formula  space group  case  theory  remark  result
Co2U  Fd-3m  -  DFT-PBEsol  doubtful  density of states within about 0.2 eV of the Fermi energy 1.489 states/eV per atom; maximum atom-resolved spin moment 0.680 μ_B
Ta2SiGe3  C2  -  PET-OMAD-S (machine-learned potential)  -  E_f -0.36 eV/atom
LuCsCl2Br2  R3m  -  DFT (r2SCAN)  -  density ρ 4.427 g/cm³; mean distance to the closest neighbouring atom 2.870 angstrom; cell length a 5.079 angstrom; cell length c 27.13 angstrom; average Lu-site bond length (8 nearest neighbors) 2.892 angstrom
NbZrC  P-3m1  at 5 GPa  DFT (r2SCAN)  -  cell length a 3.189 angstrom; cell length c 20.68 angstrom; density ρ 7.153 g/cm³; mean distance to the closest neighbouring atom 2.228 angstrom; shortest C–neighbor distance in the first coordination shell 2.187 angstrom; first-shell C bond distance (max.) 2.293 angstrom